First-principles data

r2SCAN+rVV10 predicts that a vacuum-separated HfO2 (111) slab containing 5 cation layers and constructed from the monoclinic structure (space group P21/c) (HCl uptake: 3 per 49 Å² per face) (remark: not checked against measurements) has an effective co-ordination number of cation layer 1, counting inwards from each face and averaging the two of 6.5, an effective co-ordination number of cation layer 2, counting inwards from each face and averaging the two of 6.7 and an effective co-ordination number of cation layer 3, counting inwards from each face and averaging the two of 6.7.